Calculated properties

GaVGe₂ (11-20) surface (P3m1), 8.2 Å slab
functional: PBE
electron work function: 4.3 eV